First-principles data

- BiGa2AlN4 (space group I-4): PBEsol (remark: doubtful) average ε_∞ 8.496, static refractive index n(0) averaged over directions 2.915
- rhombohedral B5Al2As3Sb4 (space group R3m, #160): PBEsol ΔH_f 0.3 eV/atom
- monoclinic Au4Ag2Li3 (space group C2/m, #12): PBEsol DOS near E_F (about ±0.2 eV) 0.247 states/eV per atom
- Cs2GeClBr3 (space group Immm): vdW-DF-C09 effective mass of electrons 0.20 m_0